Simulation summary

When an adlayer of cod on Al/Cu-terminated θ-CuAl2(101) (1.41 nm² cell, cod: 1,5-cyclooctadiene) is calculated with RPBE//rev-vdW-DF2 (remark: not checked against measurements), the average adsorption energy per adsorbate at a coverage of 0.7 nm⁻² (negative if bound) is 0.44 eV, the average adsorption energy per adsorbate at a coverage of 1.4 nm⁻² (negative if bound) is 0.59 eV, the average adsorption energy per adsorbate at a coverage of 2.1 nm⁻² (negative if bound) is 0.54 eV, the average adsorption energy per adsorbate at a coverage of 2.8 nm⁻² (negative if bound) is 0.74 eV and the average adsorption energy per adsorbate at a coverage of 3.6 nm⁻² (negative if bound) is 1.35 eV.
We ran RPBE//rev-vdW-DF2 on the rhodium (100) surface with adsorbed NH3 (slab area 1.16 × 10⁻¹⁴ cm² per cell) (remark: at best metastable in rev-vdW-DF2; a forced packing, past saturation) and found that its average adsorption energy per adsorbate at a coverage of 8.6 nm⁻² (negative if bound) is 0.15 eV.
When an adlayer of 1,5-cyclooctadiene on the Ir(100) surface (1.86 nm² cell, cod: 1,5-cyclooctadiene) is calculated with RPBE//rev-vdW-DF2 (remark: not checked against measurements; at best metastable in rev-vdW-DF2; a forced packing, past saturation), the average adsorption energy per adsorbate at a coverage of 4.8 nm⁻² (negative if bound) is 3.27 eV.
We ran RPBE//rev-vdW-DF2 on an adlayer of MoO2 on Mo(321) (1.11 nm² cell) (remark: not checked against measurements; at best metastable in rev-vdW-DF2) and found that its average adsorption energy per adsorbate at a coverage of 9.0 nm⁻² (negative if bound) is -4.82 eV and its average adsorption energy per adsorbate at a coverage of 10.8 nm⁻² (negative if bound) is -3.97 eV.
When an adlayer of vtms on Al/Cu-terminated η2-CuAl(001) (axes b < c < a) (1.48 nm² cell, vtms: vinyltrimethylsilane, SiC5H12) is calculated with optB88-vdW//rev-vdW-DF2 (remark: not checked against measurements; the surface itself rearranges; a forced packing, past saturation), the average adsorption energy per adsorbate at a coverage of 3.4 nm⁻² (negative if bound) is -0.98 eV.
When CH3 adlayer on Al-terminated D0_23 ZrAl3(110) (slab area 1.47 × 10⁻¹⁴ cm² per cell) is calculated with RPBE//rev-vdW-DF2 (remark: not checked against measurements; the surface itself rearranges; at best metastable in rev-vdW-DF2; may be far too high, as forms that rebuild the surface were set aside), the average adsorption energy per adsorbate at a coverage of 12.2 nm⁻² (negative if bound) is -0.93 eV.
We ran rev-vdW-DF2 on CH3 adlayer on the Al/Ru-terminated RuAl(110) surface (slab area 1.01 × 10⁻¹⁴ cm² per cell) (remark: not checked against measurements) and found that its average adsorption energy per adsorbate at a coverage of 1.0 nm⁻² (negative if bound) is -2.20 eV, its average adsorption energy per adsorbate at a coverage of 3.9 nm⁻² (negative if bound) is -2.24 eV, its average adsorption energy per adsorbate at a coverage of 5.9 nm⁻² (negative if bound) is -2.13 eV, its average adsorption energy per adsorbate at a coverage of 7.9 nm⁻² (negative if bound) is -1.97 eV, its average adsorption energy per adsorbate at a coverage of 8.9 nm⁻² (negative if bound) is -1.90 eV and its average adsorption energy per adsorbate at a coverage of 9.9 nm⁻² (negative if bound) is -1.78 eV.